First-principles data

Q: What does r2SCAN give for Ti₄GaSb (space group P4/mcc, tetragonal)?
A: The net magnetic moment μ is 0.00 μB per atom.

Q: What does r2SCAN+U+rVV10 give for TlCrBr₂F (space group P4/mmm, tetragonal)?
A: The net magnetic moment μ is 0.00 μB per atom.

Task: estimate the r2SCAN result for Mn2PdPt3 (space group Pmc21).
Answer: net magnetic moment μ 0.00 μB per atom

Task: estimate the r2SCAN result for FePt₂ (space group I4₁/amd, tetragonal).
Answer: net magnetic moment μ 1.34 μB per atom